Calculated properties

formula & space group & method & remark & result & measured \\
\hline
Co$_{5}$Pt$_{2}$Ni & R3m, no. 160 & EAM (force field) & - & polycrystalline shear modulus in the Voigt-Reuss-Hill approximation 57.21 GPa; Young's modulus (Voigt–Reuss–Hill average) 155.6 GPa; elastic stiffness coefficient c$_{11}$ 281.7 GPa; elastic stiffness coefficient c$_{12}$ 149.7 GPa; elastic stiffness coefficient c$_{13}$ 127.9 GPa; elastic stiffness coefficient c$_{33}$ 293.8 GPa & - \\
orthorhombic perovskite MgTiO3 & Pnma & GGA-PBEsol & - & polycrystalline shear modulus in the Voigt-Reuss-Hill approximation 111.7 GPa; Young's modulus (Voigt–Reuss–Hill average) 281.1 GPa; Voigt-Reuss-Hill Poisson ratio ν$_{VRH}$ 0.259; longitudinal sound velocity v$_{l}$ (polycrystalline) 9.176 km s⁻¹; aggregate shear-wave velocity V$_{S}$ 5.236 km s⁻¹ & MgTiO3 (ilmenite structure, R-3): longitudinal speed of sound 8.38 km/s (polycrystal), transverse speed of sound 4.49 km/s (polycrystal) \\
ZnTe & R3m & DFT-LDA & - & polycrystalline shear modulus in the Voigt-Reuss-Hill approximation 26.04 GPa; Young's modulus (Voigt–Reuss–Hill average) 67.50 GPa; elastic stiffness coefficient c$_{11}$ 92.85 GPa; elastic stiffness coefficient c$_{12}$ 40.45 GPa; elastic stiffness coefficient c$_{13}$ 30.60 GPa & ZnTe (F-43m): shear modulus 23.5 GPa, Young's modulus 61.1 GPa \\
Lu4Sc2RhO12 & P1 & MACE-MPA-0 (machine-learned potential) & - & polycrystalline shear modulus in the Voigt-Reuss-Hill approximation 56.90 GPa; Young's modulus (Voigt–Reuss–Hill average) 150.4 GPa; Voigt-Reuss-Hill Poisson ratio ν$_{VRH}$ 0.321; longitudinal sound velocity v$_{l}$ (polycrystalline) 5.322 km s⁻¹; aggregate shear-wave velocity V$_{S}$ 2.731 km s⁻¹; Debye characteristic temperature from elastic data 393.2 K & - \\
BeMn$_{2}$Se$_{2}$Te & P3m1, no. 156 & GGA-PBEsol & not the ground state & polycrystalline shear modulus in the Voigt-Reuss-Hill approximation 17.07 GPa; Young's modulus (Voigt–Reuss–Hill average) 46.17 GPa; elastic stiffness coefficient c$_{11}$ 76.24 GPa; elastic stiffness coefficient c$_{12}$ 35.84 GPa; elastic stiffness coefficient c$_{13}$ 37.69 GPa; elastic stiffness coefficient c$_{33}$ 96.99 GPa & - \\
HfTiZr4In4 & P4/m & PET-OMat-S (machine-learned potential) & - & polycrystalline shear modulus in the Voigt-Reuss-Hill approximation 54.12 GPa; Young's modulus (Voigt–Reuss–Hill average) 136.3 GPa; elastic stiffness coefficient c$_{11}$ 159.0 GPa; elastic stiffness coefficient c$_{12}$ 56.93 GPa; elastic stiffness coefficient c$_{13}$ 74.69 GPa; elastic stiffness coefficient c$_{33}$ 122.0 GPa & - \\
Y$_{2}$RuCo$_{3}$ & R$\bar{3}$m, no. 166 & PET-OMat-S (machine-learned potential) & - & polycrystalline shear modulus in the Voigt-Reuss-Hill approximation 34.04 GPa; Young's modulus (Voigt–Reuss–Hill average) 92.45 GPa; elastic stiffness coefficient c$_{11}$ 160.0 GPa; elastic stiffness coefficient c$_{12}$ 84.58 GPa; elastic stiffness coefficient c$_{13}$ 84.42 GPa; elastic stiffness coefficient c$_{33}$ 148.8 GPa & - \\
MnCoZrSi$_{2}$ & I$\bar{4}$m2, no. 119 & r2SCAN meta-GGA & doubtful & polycrystalline shear modulus in the Voigt-Reuss-Hill approximation 85.52 GPa; Young's modulus (Voigt–Reuss–Hill average) 216.9 GPa; elastic stiffness coefficient c$_{11}$ 240.7 GPa; elastic stiffness coefficient c$_{12}$ 107.8 GPa; elastic stiffness coefficient c$_{13}$ 109.8 GPa; elastic stiffness coefficient c$_{33}$ 269.1 GPa & - \\